Calculated properties

(110)-oriented Ti6C5 surface (space group C2/m, No. 12), film thickness 8.7 Å / PET-OMat-S (machine-learned potential) / surface energy: 2.51 J/m²
(001)-oriented YAl surface (space group Cmcm, No. 63), film thickness 4.4 Å / LDA (remark: doubtful: it includes the strain energy of another functional's geometry) / surface energy: 1.36 J/m²
(11-20)-oriented Nb2CSb surface (space group R-3m, No. 166), film thickness 11.4 Å / HSE06 (remark: doubtful: it includes the strain energy of another functional's geometry) / surface energy: 2.04 J/m²
(010)-oriented Pd4Te surface (space group Fdd2, No. 43), film thickness 13.2 Å / TM (remark: doubtful: it includes the strain energy of another functional's geometry) / surface energy: 1.08 J/m²